According to r²SCAN+U, the (011) surface of K4Fe2O5 (P21/c) (ending in O over K) has a perpendicular relaxation of the outermost oxygen atoms away from the slab's central plane of -0.18 angstrom.
At the r²SCAN with HSE06 band edges level, an interstitial H atom in ordered Cd0.5Zn0.5S (Pna21) (in the growth that favours it most) shows a formation energy (E_F = E_g/2) of 1.58 eV.
At the hybrid DFT (HSE06) level, O vacancy in beta-MgMoO4 (C2/m) (site 8j at 0.14 0.36 0.61) shows a (2+/+) defect level above the top of the valence band of 2.86 eV, a (2+/+) defect level below the bottom of the conduction band of 2.34 eV, a (+/0) defect level above the top of the valence band of 3.51 eV and a (+/0) defect level below the bottom of the conduction band of 1.68 eV.
At the DFT (r2SCAN) level, the (110) surface of Rb3MnH5 (I4/mcm) (ending in Rb over 2 H, from the bulk band edges) shows an E_vac − E_CBM of 0.63 eV.
According to DFT (r2SCAN), a (101)-oriented surface of lanthanum nickel palladium silicide (LaNiPdSi2) (I-4m2) (La-terminated, with Ni beneath and, on the other side, Pd-terminated, with Si beneath) has an average surface formation energy of 1.52 J m⁻² and a mean surface stress (f_xx + f_yy)/2 (tension positive) of 1.7 N/m.
According to hybrid DFT (HSE06), a (103)-oriented surface of copper magnesium tin telluride (Cu2MgSnTe4) (I-4) (Cu-terminated, with Te and Mg beneath, from the bulk band edges) has an ionization energy of 5.51 eV.
At the DFT (r2SCAN) level, N incorporated on the O sublattice paired with N incorporated on the O sublattice in θ-alumina shows a minimum computed energy of the pair at 3.98 Å relative to the pair at its shortest separation (total charge -2) of -0.22 eV.
According to DFT (r2SCAN), a (110)-oriented surface of ErCd3 intermetallic (Cmcm) (Cd-terminated, with Cd and Cd beneath) has a work function Φ of 4.02 eV.